Calculated properties

* orthorhombic K2NaAlP2 (Ibam, no. 72), Ba incorporated on the K sublattice, 1-in-8 replacement: PBEsol (remark: doubtful: the moment doesn't fit the electron count, so bands are partly filled on this k-mesh) calculated maximum gap around the Fermi energy 1.516 eV, calculated highest occupied to lowest unoccupied eigenvalue gap 0.000 eV